DFT results

According to r2SCAN, the 11 non-hydroxyl O atoms (those within 4 Å of the defect) at interstitial H (charge -1; as a hydroxyl; nearest metals Zn at 2.6 Å, In at 2.7 Å, In at 2.7 Å, In at 2.7 Å and In at 2.9 Å) in a-InGaZnO4 (cooling rate 270 K/ps) (remark: not checked against measurements; a learned potential made the glass; it may ionize in a larger cell; metals trap two of the electrons, and in HSE06 such forms are almost never as stable as charge +1; without the cell's charged background, about 0.2 eV higher per unit of positive charge) has a mean initial-state O 1s binding-energy shift (relative to the same atoms without the defect) of -0.05 eV.